Simulation summary

compound, case, method, effective coordination number (ECN) of Ge, mean bond length around Ge [angstrom], effective coordination number (ECN) of Hf, mean bond length around Hf [angstrom], effective coordination number (ECN) of Zr, mean bond length around Zr [angstrom]
Hf₀.₇₅Zr₀.₂₅O₂ in the tetragonal P42/nmc phase with 3.12% germanium substitution on the cation sublattice, "0 GPa, Hf₂₃Zr₈GeO₆₄ quasirandom supercell, single configuration", r2SCAN+rVV10, 4.0, 1.792, 6.5, 2.134, 6.7, 2.152